DFT results

Within HSE06, Cu$_3$TbTe$_3$ (R$\bar{3}$) (remark: 4f levels left out) is found to have a calculated band gap E$_g$ of 1.25 eV.
Within r2SCAN+rVV10, stannite SnBeCu$_2$S$_4$ is found to have a ρ of 4.39 g/cc, an E$_{compound}$ − E$_{competing}$ phases of 25 meV per atom and a cohesion energy of 4.11 eV per atom.
Within r2SCAN, HfS (P4/nmm) is found to have a net magnetic moment μ of 0.00 μB/atom.
Within r2SCAN+rVV10, OsSb$_{16}$Si$_{16}$Te$_{47}$ (P1) is found to have an enthalpy of formation of -0.10 eV per atom.
Ge$_2$OsSi$_{21}$O$_{48}$ (C2) was studied in r2SCAN, where its enthalpy of formation equals -2.78 eV per atom.
Within PBEsol, a (331)-oriented Zn$_3$Mo$_3$N surface (Fd$\bar{3}$m) is found to have a surface energy σ of 2.36 J/m^2.
Zr3Ga3Al (C2/m) was studied in r2SCAN, harmonic, where its lowest zone-center optical phonon frequency from r2SCAN (imaginary modes shown as negative) equals 75 cm⁻¹, its r2SCAN wavenumber of the highest optical mode at Γ excluding the non-analytical term equals 358 cm⁻¹, its lowest phonon frequency at cell-doubling wave vectors from r2SCAN (negative values denote imaginary modes) equals 40 cm⁻¹, its frequency of the most unstable phonon mode from r2SCAN (negative, or 0 if all modes are stable) equals 0 cm⁻¹, its highest lattice vibrational frequency from the r2SCAN meta-GGA equals 363 cm⁻¹ and its ⟨ω$_{ph}$⟩ (r2SCAN) equals 185 cm⁻¹.
Within HSE06, RbBS3 (P21/c) is found to have a calculated band gap E$_g$ of 3.46 eV.
a (112)-oriented D022 Ni$_3$Ta surface (without spin polarization) was studied in r2SCAN, where its work function Φ equals 4.93 eV.
PdNiTe (Pnma) was studied in PBEsol, where its elastic shear modulus equals 45 GPa and its Young modulus equals 121 GPa.
Bismuth in an interstitial position (Bi$_{i}$) in PdSiSe$_3$ (C2/m) was studied in r2SCAN+rVV10, against HSE06's band edges, where its donor level below the CBM equals 0.31 eV and its energy separation between the deepest defect level and the nearest band edge equals 0.31 eV.
Within r2SCAN+rVV10, a (100)-oriented ordered YTe$_{0.8}$Se$_{0.2}$ surface (I4/m) is found to have a surface energy σ of 0.75 J/m^2.
Within r2SCAN+rVV10, Zr$_5$Sb$_3$Se (P6$_3$/mcm) is found to have an enthalpy of formation of -0.99 eV per atom.
The (101) surface of Li2CaAg (Pnna) was studied in r2SCAN, where its surface energy σ equals 0.56 J/m^2.
TaCuRb$_2$S$_4$ (Fddd) was studied in r2SCAN, where its ρ equals 3.95 g/cc, its E$_{compound}$ − E$_{competing}$ phases equals -13 meV per atom and its cohesion energy equals 4.41 eV per atom.
IrY$_3$O$_6$ (R$\bar{3}$) was studied in r2SCAN, where its enthalpy of formation equals -3.05 eV per atom.
Within the study of adsorption in HSE06 (starting from r2SCAN's structures), a (110)-oriented ZnNiY$_2$ surface (Fm$\bar{3}$m) is found to have a H adsorption energy (HSE06) of -0.87 eV, a CH$_3$ adsorption energy (HSE06) of -0.09 eV and a HSE06-calculated ΔE_H* − ΔE_CH$_3$* of -0.78 eV.
Ga$_2$Ni$_3$Sc (C2/m) (without spin polarization) was studied in r2SCAN, where its ρ equals 7.47 g/cc, its cohesion energy equals 4.48 eV per atom and its N(E$_F$) equals 0.459 per eV per atom.
Within r2SCAN, the (112) surface of Zr2PtSi2 (C2/m) is found to have a work function Φ of 4.48 eV.
ZrSi2 (P6422) was studied in r2SCAN, where its net magnetic moment μ equals 0.00 μB/atom.
MgBa$_2$AsP (C2/m) was studied in r2SCAN, where its net magnetic moment μ equals 0.00 μB/atom.
beta-Ga$_2$O$_3$ (C2/m) was studied in a search for surface states (r2SCAN), where its surface band gap (semilocal DFT) equals 2.97 eV.
Within r2SCAN, a (10$\bar{1}$)-oriented FeHf$_3$Si$_3$ surface (C2/m) is found to have a surface energy σ of 2.23 J/m^2.
a (001)-oriented AlCoFe$_4$ surface (P4/mmm) was studied in r2SCAN, where its O adsorption energy (r2SCAN) equals -1.23 eV, its C adsorption energy (r2SCAN) equals 1.28 eV and its E$_{ads}$(C) − E$_{ads}$(O) (r2SCAN) equals 2.503 eV.
Within r2SCAN+rVV10, InZr$_2$Sc (I4/mmm) is found to have an average volume per atom of 22.3 Å³ per atom.
Within r2SCAN, a neutral O vacancy in CdMn7O12 (Im-3) is found to have a vacancy-induced change in total magnetic moment of 2 μ_B.
Within r2SCAN+D4, a (01$\bar{1}$3)-oriented HfSeS surface (P3m1) is found to have a surface energy σ of 0.44 J/m^2.
Within the study of a defect in DD-RSH-CAM (with r2SCAN's lattice and size correction), an oxygen-site vacancy (VO) in monoclinic TaLaO$_4$ is found to have a deepest defect level from the nearest band edge (DD-RSH-CAM) of 1.55 eV and an E$_C$ − E$_D$ of the anion vacancy (DD-RSH-CAM) of 1.23 eV.
Ga$_2$HgSe$_3$ (P2$_1$/m) was studied in r2SCAN+D4, where its enthalpy of formation equals -0.50 eV per atom.
Within r2SCAN, a (100)-oriented ordered Ga$_{0.2}$Al$_{0.8}$As surface (Imm2) is found to have a surface energy σ of 0.83 J/m^2.
a (201)-oriented Ag$_3$BaSi surface (P4/nmm) was studied in RPBE, where its E$_{ads}$(N) from RPBE equals 0.49 eV.
Within r2SCAN, V$_2$K$_4$O$_7$ (C2/m) is found to have an average volume per atom of 17.4 Å³ per atom.